Computed values

β-Ga2O3 film (C2/m phase, (100) orientation, free-standing, 6 cation layers), (hkl) relative to a 12.2 Å × 3.0 Å × 5.8 Å cell, 2 × 1 in-plane supercell, adsorbate-free, 1 Sc on Ga sites per 35 Å² cell, dopants in the slab's central layers; r2SCAN+rVV10 (remark: not checked against measurements); ⟨ECoN⟩ of Sc 5.8; average Sc bond length 2.075 Å; average q_Bader(Sc) 2.12 e; average bond vector change in regions remote from the dopants 0.01 Å